Computed values

Task: estimate the RPBE//rev-vdW-DF2 result for the reaction RuCp2(g) + 15 H2(g) → Ru(s) + 10 CH4(g) (remark: this method missed its lab check, putting depositions too far uphill).
Answer: electronic energy of reaction -13.00 eV, free energy change of the reaction at 200 °C, 1 bar of each gas -7.88 eV, free energy change of the reaction at 300 °C, 1 bar of each gas -7.29 eV and free energy change of the reaction at 400 °C, 1 bar of each gas -6.65 eV